Simulation summary

formula; space group; method; computed band gap [eV]
Au2GeTe; R-3m, #166; HSE06 hybrid DFT; 0.00
Ca2Cu2Ga3; C2/m; r2SCAN meta-GGA; 0.00
TiCu5Ga2; P4/mmm; r2SCAN meta-GGA; 0.00
ZnCoO(PO4); P-1, #2; HSE06 hybrid DFT; 2.65